Computed values

Calculations on triclinic Ba₃NbO₆ (space group #1) (start: r²SCAN) with DFT (r2SCAN) yield a r2SCAN mean-field band gap underlying one-shot GW of 1.13 eV.